crystal & space group & method & Debye characteristic temperature from elastic data [K] & experiment \\
\hline
CdBe$_3$S$_3$Se & R3m, #160 & DFT-PBEsol & 420.7 & - \\
hexagonal diamond Sn & - & DFT-PBEsol & 204.1 & Sn (phase not stated): Debye temperature = 195 K (calorimetric, low-temperature limit) \\